Calculated properties

formula; space group; case; functional; remark; result
ordered KNaS0.5Se0.5; P4mm, tetragonal; -; HSE06; -; ΔE_f -1.2 eV per atom
AlCsSbH; R3m, rhombohedral; on the lattice of RbAlSbH; PBEsol; -; calculated VBM–CBM gap 1.8 eV
WGe2; I4/mmm; +1.5% uniaxial strain along [100]; r²SCAN+SOC; -; "DOS near E_F (about ±0.2 eV) 0.211 states/eV per atom; Fermi velocity averaged over the Fermi surface 4.446 10⁵ m/s; total energy per atom referenced to zero strain 3.040 meV atom⁻¹; uniaxial stress (tension positive) 4.343 GPa"
Ca2ThTe2S2; Cmmm; -; HSE06; doubtful: it includes the strain energy of another functional's geometry; mixing energy relative to Ca2ThTe4 and Ca2ThS4 in the Cmmm structure 49.55 meV atom⁻¹
NaGaGeO4; I-4; -; PBEsol; -; n_e − n_o 0.019
Nb4CN; Cmmm, orthorhombic; -; r2SCAN; -; wavenumber of the lowest-lying optical phonon at the Brillouin zone centre (negative if imaginary) -69.13 cm^-1
Zn3Cu2Ta; P4/mmm, tetragonal; -; HSE06; -; DOS near E_F (about ±0.2 eV) 0.280 states/eV per atom
Cu2HgSnS2Se2; Fmm2; -; PBEsol; -; mean atomic volume 22 A^3/atom